Crystal, Case, Method, Remark, Result
amorphous Sb40Se55S5, -, r2SCAN+rVV10, a learned potential made the glass, average S Born effective charge Z* -2.35 e; average Sb Born effective charge Z* 3.33 e; average Se Born effective charge Z* -2.22 e
a-AlN, "aluminum-site cobalt (CoAl), averaged over sites", HSE06, this method missed its lab check in oxides; a learned potential made the glass; only 3 of 6 sites gave a value; often inside a band, "vertical CTL (-1 → -2) vs. VBM 4.20 eV; vertical charge transition level below the CBM, charge -1 to -2 -0.65 eV"
amorphous silicon aluminum oxide (Al/(Si+Al) = 0.44), -, r2SCAN+rVV10, a learned potential made the glass; this method failed its lab check; its conductivities tend to be low, Allen-Feldman thermal conductivity at room temperature 0.985 W m⁻¹ K⁻¹; thermal diffusivity coefficient at room temperature 0.513 mm²/s
amorphous Ta51Si29La15Hf5 oxide, -, r2SCAN, a learned potential made the glass, static dielectric constant ε0 13.456
a-ITO (Sn:In = 51:49), -, r2SCAN+rVV10, a learned potential made the glass, specific heat capacity in the harmonic approximation at 500 K 0.427 kJ/(kg K); specific heat capacity in the harmonic approximation at 600 K 0.440 kJ/(kg K)
amorphous Si69H31 at 1.891 g/cm³, -, r2SCAN with HSE06's shift, a learned potential made the glass; this method failed a lab check: refractive index, RI at 633 nm 3.466
a-Zr2Al2O7, zirconium-site hafnium (HfZr), HSE06, this method missed its lab check; a learned potential made the glass; only 2 of 6 sites gave a value, spread (1σ) across sites of the vertical defect level above Ev for charge -1 to 0 0.26 eV
a-SrTiO3, titanium-site niobium (NbTi), HSE06, this method missed its lab check; a learned potential made the glass, spread (1σ) across sites of the vertical defect level above Ev for charge 0 to +1 0.15 eV
amorphous Ti/Si-doped HfO2 (12 cation % Ti and 11 cation % Si), -, r2SCAN+rVV10, a learned potential made the glass, minimum thermal conductivity at room temperature (Cahill-Pohl model) 0.94 W m⁻¹ K⁻¹; high-temperature minimum thermal conductivity (Cahill model) 1.0 W m⁻¹ K⁻¹; longitudinal acoustic velocity 4.93 km/s; shear wave velocity 2.54 km/s
"a-Te-Sb-Ge (37 at.% Sb and 18 at.% Ge, balance Te)", -, r2SCAN with HSE06's shift, "a learned potential made the glass; this method failed a lab check: Tauc gap, between like materials", calculated Tauc gap energy ET 0.440 eV
"a-S-Te-Ge (35 at.% Te and 15 at.% Ge, balance S)", -, r2SCAN+rVV10, a learned potential made the glass, density 3.94 g/cm³
a-Y2Hf2O7, -, r2SCAN+rVV10, a learned potential made the glass; this method failed its lab check; its conductivities tend to be low, Allen–Feldman κ at 600 K 0.953 W m⁻¹ K⁻¹